Calculated properties

monoclinic AlNbO4; DD-PBE0; theoretical maximum gap around the Fermi energy: 6.068 eV; theoretical E_LUMO − E_HOMO: 6.068 eV